Computed values

Q: What does r2SCAN on r2SCAN+rVV10 geometries give for an N atom (bonded to 2 C and Si, and to Si of the surface) of intact adsorbed SiMe3(NMe2) on fluorine-terminated (101) surface of α-cristobalite SiO2 with 4.9 F atoms/nm² (θ = 0.61 nm⁻²)?
A: The ground-state QTAIM charge of N is -1.52 e, the Q_Bader of N (final state, incl. core-hole charge) is -1.33 e and the Bader electron gain ΔN of the adsorbate in response to core ionization (overestimates the transferred charge) is 0.13.

Task: estimate the DFT (r2SCAN) result for substitutional technetium on the silicon site (TcSi) in β-Si3N4 (P6_3/m) (net charge -1 e).
Answer: net Bader charge of one nitrogen atom located 1.9 Å from the centre of the defect -1.97 e, average partial charge from Bader analysis of 2 nitrogen atoms 2.0 Å away from the defect center -2.06 e, net Bader charge of one nitrogen atom located 2.1 Å from the centre of the defect -2.07 e, net Bader charge of one nitrogen atom located 2.6 Å from the centre of the defect -2.28 e, net Bader charge of one silicon atom located 2.8 Å from the centre of the defect 3.08 e and average partial charge from Bader analysis of 4 silicon atoms 3.0 Å away from the defect center 3.08 e

Task: estimate the r2SCAN on r2SCAN+rVV10 geometries result for an N atom (in C9H17HfN2; bonded to 2 C and Hf, and to Ti of the surface; one of 2 alike) of the adsorbed product of the step HfCp(NMe2)3 → Hf(C5H5)(NMe2)2* + NMe2* on bare (100) face of TiN (θ = 0.86 nm⁻²) (remark: the program warned about the relaxation's electronic state; the product may have lower forms).
Answer: ground-state QTAIM charge of N -1.31 e

Q: What does DFT (r2SCAN) give for substitutional iridium on the aluminum site (IrAl) in AlN (net charge +2 e)?
A: The average partial charge from Bader analysis of 3 nitrogen atoms 1.9 Å away from the defect center is -1.76 e, the net Bader charge of one nitrogen atom located 2.0 Å from the centre of the defect is -1.84 e, the net Bader charge of one nitrogen atom located 2.8 Å from the centre of the defect is -2.32 e, the average partial charge from Bader analysis of 3 aluminum atoms 3.0 Å away from the defect center is 2.40 e, the average partial charge from Bader analysis of 6 aluminum atoms 3.2 Å away from the defect center is 2.40 e and the net Bader charge of one aluminum atom located 3.3 Å from the centre of the defect is 2.40 e.